Simulation summary

- baddeleyite-type HfO2, sulfur-sulfur pair (S(O)–S(O)), charge +1, spin 1/2, on the O site with 3 Hf at a mean 2.08 Å and the O site with 3 Hf at a mean 2.08 Å, about C1 symmetry, nucleus: O with 4 Hf at 2.17 to 2.24 Å, 2.78 Å from the atom with the most spin: PBEsol on HSE06 geometries (remark: this charge is never the stable one; the sign means little, as η is near 1) quadrupole coupling eQVzz/h of ¹⁷O -0.76 MHz